Relaxed structures from a DFT study of these cases:
- bulk wurtzite Al0.67Sc0.33N; ordered alloy with zigzag chains of the rarer cation, stress-free
- bulk rock-salt TiN; stress-free
- a shorted capacitor of wurtzite Al0.67Sc0.33N (0001) between Ti-ended TiN(111) electrodes; 8 cation planes thick, ordered alloy with zigzag chains of the rarer cation, rock-salt TiN strained to fit the film, abrupt single-domain model

They can include metastable forms, forms that only their symmetry keeps from distorting, and reference structures, such as a clean host or a free molecule. Many lattices were held, and may come from another functional. Learned potentials proposed many of the starting structures, and made any amorphous part.

A periodic stack of film and electrode (16 Al, 4 Mo, 36 N, 8 Sc and 12 Ti atoms), relaxed in r2SCAN+rVV10 with its third lattice vector free:
76
Lattice="5.6364 0 0 -2.8182 4.9051 0 -1.1205 -2.4313 30.1569" pbc="T T T"
N 2.954 1.83 1.771
N 0.137 3.056 1.776
N -0.147 -0.011 2.104
Sc 1.976 -0.009 2.28
Al -0.936 1.681 2.47
Al 1.883 3.202 2.472
N -1.022 1.788 4.323
N 1.797 3.092 4.324
N 2.061 -0.012 4.441
Sc -0.034 -0.012 4.802
Al 2.842 1.656 4.938
Al 0.023 3.224 4.938
N 2.911 1.76 6.807
N 0.092 3.119 6.807
N -0.13 -0.013 6.957
Sc 1.946 -0.013 7.362
Al -0.94 1.662 7.413
Al 1.878 3.217 7.412
N -1.016 1.765 9.289
N 1.802 3.115 9.288
N 2.028 -0.012 9.494
Sc -0.062 -0.012 9.854
Al 2.842 1.673 9.913
Al 0.024 3.207 9.913
N 2.92 1.774 11.786
N 0.102 3.108 11.786
N -0.137 -0.011 11.986
Sc 1.96 -0.011 12.328
Al -0.942 1.674 12.415
Al 1.876 3.209 12.416
N -1.018 1.777 14.288
N 1.801 3.109 14.289
N 2.041 -0.01 14.461
Sc -0.053 -0.008 14.82
Al 2.842 1.667 14.913
Al 0.024 3.218 14.911
N 2.912 1.774 16.794
N 0.097 3.106 16.792
N -0.18 -0.013 16.941
Sc 1.924 -0.015 17.411
Al -0.941 1.665 17.435
Al 1.88 3.22 17.407
Mo -0.729 0.012 19.887
Mo -2.173 2.428 19.969
Mo 0.531 2.476 19.96
Mo 2.045 0.015 20.195
N -0.799 -1.607 21.299
N -2.108 0.834 21.341
N 0.569 0.866 21.346
N 2.005 -1.669 21.375
Ti 0.601 -0.809 22.628
Ti 3.443 -0.807 22.633
Ti -0.796 1.646 22.644
Ti 2.034 1.653 22.622
N -0.791 0.01 23.893
N 2.025 0.016 23.874
N -2.205 2.472 23.881
N 0.629 2.465 23.894
Ti -0.782 -1.622 25.18
Ti 2.022 -1.624 25.157
Ti -2.199 0.839 25.162
Ti 0.618 0.829 25.157
N 0.638 -0.807 26.436
N 3.428 -0.802 26.393
N -0.797 1.638 26.424
N 2.026 1.677 26.409
Ti -0.801 -0.014 27.625
Ti 2.05 0.078 27.626
Ti 0.604 2.473 27.614
Ti -2.186 2.462 27.684
N 0.595 0.673 29.227
N 3.426 -0.665 29.265
N -1.971 2.462 29.891
Al 1.671 -0.785 30.082
Al -1.159 0.794 30.09
Sc 1.603 2.457 30.112

A periodic stack of film and electrode (16 Al, 4 Mo, 36 N, 8 Sc and 12 Ti atoms), relaxed in r2SCAN+rVV10 with its third lattice vector free:
76
Lattice="5.6364 0 0 -2.8182 4.9051 0 -2.6374 -1.6051 30.2406" pbc="T T T"
N 2.948 1.823 1.777
N 0.137 3.037 1.782
N -0.156 -0.024 2.121
Sc 1.974 -0.023 2.283
Al -0.943 1.671 2.477
Al 1.877 3.187 2.483
N -1.029 1.779 4.332
N 1.791 3.08 4.337
N 2.056 -0.023 4.453
Sc -0.04 -0.023 4.803
Al 2.836 1.645 4.947
Al 0.018 3.212 4.946
N 2.907 1.75 6.818
N 0.089 3.107 6.817
N -0.136 -0.024 6.965
Sc 1.94 -0.024 7.36
Al -0.944 1.65 7.419
Al 1.874 3.207 7.419
N -1.017 1.752 9.299
N 1.801 3.107 9.298
N 2.024 -0.023 9.496
Sc -0.061 -0.023 9.861
Al 2.838 1.66 9.914
Al 0.02 3.2 9.915
N 2.915 1.76 11.788
N 0.098 3.102 11.788
N -0.135 -0.022 12.007
Sc 1.964 -0.022 12.343
Al -0.947 1.67 12.415
Al 1.871 3.193 12.415
N -1.03 1.777 14.283
N 1.787 3.086 14.285
N 2.046 -0.022 14.493
Sc -0.067 -0.02 14.783
Al 2.84 1.666 14.919
Al 0.021 3.197 14.923
N -2.724 1.789 16.798
N 0.093 3.078 16.806
N -0.204 -0.016 16.874
Sc 1.904 -0.016 17.346
Al -0.949 1.633 17.395
Al -3.761 3.236 17.394
Ti -0.847 -0.022 19.855
Ti -2.334 2.422 19.923
Ti 0.513 2.479 19.903
Ti 1.929 -0.008 20.124
N -2.279 0.81 21.179
N 0.502 0.823 21.179
N -0.903 3.243 21.184
N -3.715 3.265 21.166
Ti 0.501 -0.83 22.44
Ti 3.34 -0.831 22.436
Ti -0.897 1.625 22.409
Ti 1.921 1.635 22.446
N -0.895 -0.005 23.701
N 1.921 -0.009 23.693
N -2.304 2.443 23.698
N 0.513 2.446 23.701
Ti -2.306 0.811 24.954
Ti 0.505 0.811 24.961
Ti -3.708 3.267 24.968
Ti -0.901 3.256 24.958
N -2.294 -0.859 26.34
N 0.5 -0.798 26.337
N -3.689 1.645 26.341
N -0.911 1.621 26.297
Mo -2.322 0.759 27.706
Mo 0.51 0.883 27.702
Mo -0.906 3.227 27.686
Mo -3.678 3.266 27.767
N -0.928 1.533 29.337
N 1.91 0.099 29.42
N -3.502 3.269 30.056
Al 0.138 0.014 30.168
Al -2.703 1.608 30.178
Sc 0.083 3.27 30.21
